Calculated properties

Q: What does r²SCAN give for Hf5Sb4 in I4/m?
A: The formation energy from the elements is -0.49 eV atom⁻¹.

Q: What does HSE12 give for Zr substituting for Ba in BaNiO3 in P63mc (1 in 6)?
A: The calculated widest band gap in the vicinity of the Fermi level is 2.403 eV, the calculated highest occupied to lowest unoccupied eigenvalue gap is 0.369 eV, the M_tot per cell is 2 Bohr magnetons and the largest atomic spin magnetic moment is 0.876 Bohr magnetons.

Task: estimate the MACE-MPA-0 (machine-learned potential) result for MgCdZn4O6 in Cmmm.
Answer: bulk modulus 156 GPa

Task: estimate the PET-OMat-S (machine-learned potential) result for a neutral Te-on-Se antisite in Zn2SeTe in P3m1 (36-atom cell, from the pure elements).
Answer: energy of formation 0.40 eV

Task: estimate the N12-SX result for H at the O position (H_O) (site 1 of 2) in hexagonal BaTiO3 in P63/mmc (substituted fraction x = 1/18).
Answer: calculated widest band gap in the vicinity of the Fermi level 3.164 eV, calculated highest occupied to lowest unoccupied eigenvalue gap 0.000 eV, M_tot per cell 0.979 Bohr magnetons and largest atomic spin magnetic moment 0.253 Bohr magnetons
Experimentally, undoped BaTiO3 (tetragonal, P4mm) has a band gap of 3.3 eV.

Q: What does vdW-DF-C09 give for CaMn4Ge6(001) in I-42m (13.1 Å thick film)?
A: The density of states within about 0.2 eV of the Fermi energy is 0.513 states/eV per atom, the spin polarization P close to the Fermi level is -49.14 % and the largest atomic spin magnetic moment is 2.206 Bohr magnetons.

Task: estimate the optB88-vdW result for Ti4ZnN3 in P63/mmc.
Answer: density of states within about 0.4 eV of the Fermi energy 0.501 states/eV per atom

Q: What does HSE give for SrCaZrPbO6 in R3?
A: The calculated electronic band gap is 4.05 eV.

Q: What does HSE give for PdPbF6 in R-3m (remark: doubtful)?
A: The hole conductivity effective mass (directional harmonic mean) is 2.158 m₀.

Q: What does HSE give for a neutral Sn vacancy in SnZrCl6 in R-3 (32-atom cell, from the pure elements) (remark: doubtful: it includes the strain energy of another functional's geometry)?
A: The energy of formation is 3.35 eV.

Task: estimate the r2SCAN+rVV10+SOC result for La substituting for Ta (6-fold site) in TaN in P-62m (1 in 18).
Answer: density of states within about 0.4 eV of the Fermi energy 0.132 states/eV per atom

Task: estimate the GGA-PBEsol result for CdSn4Te5(100) in I4 (9.8 Å thick film) (remark: doubtful: the gap is so narrow that the bands may be crossed or inverted).
Answer: calculated Eg (direct) 0.650 eV

Q: What does r2SCAN+D3(BJ) give for Te at the S position (Te_S) (site 6 of 7) in TiMo3S7Se in Pm (substituted fraction x = 1/28)?
A: The density of states within about 0.4 eV of the Fermi energy is 0.298 states/eV per atom.

Task: estimate the GGA-PBEsol result for a neutral O vacancy (next to 2 Hf and 1 Ti) in Hf2WTiO8 in C2 (36-atom cell).
Answer: density of states within about 0.4 eV of the Fermi energy 0.465 states/eV per atom, spin polarization P close to the Fermi level 49.95 %, M_tot per cell 4.416 Bohr magnetons and largest atomic spin magnetic moment 0.615 Bohr magnetons

Task: estimate the PBEsol+SOC result for Mn3Ir(111) in Pm-3m (8.2 Å thick film) (remark: doubtful).
Answer: density of states within about 0.2 eV of the Fermi energy 1.206 states/eV per atom and largest magnitude of the atomic orbital moment μL 0.038 Bohr magnetons

Task: estimate the HSE result for the neutral C self-interstitial (C_i) in Zr4SiC2 in P21/m (28-atom cell, chemical potentials of the pure elements) (remark: doubtful: it includes the strain energy of another functional's geometry).
Answer: energy of formation 0.47 eV